First-principles data

| formula | space group | case | theory | remark | N↑ − N↓ in the atom's Voronoi cell [electrons] |
|---|---|---|---|---|---|
| diamond cubic Si | Fd-3m | Zn on Si's site next to interstitial Li, charge 0, spin 1/2, about C1 symmetry, nucleus: Si with 3 Si at 2.33 to 2.37 Å, 1 Zn at 2.45 Å and 1 Li at 2.65 Å, 3.85 Å from the atom with the most spin | DD-PBE0 on HSE06 geometries | probably depends on the cell's size | 0.083 |
| 4H-silicon carbide | P6_3mc | C-on-Si antisite defect adjacent to F replacing C, 4H polytype, charge 0, spin 1/2, on the hexagonal site of Si and the quasi-cubic site of C, about Cs symmetry, nucleus: C with 1 C at 1.57 Å and 3 Si at 1.90 to 1.95 Å, 1.57 Å from the atom with the most spin, mean of 2 alike | r2SCAN on HSE06 geometries | - | 0.009 |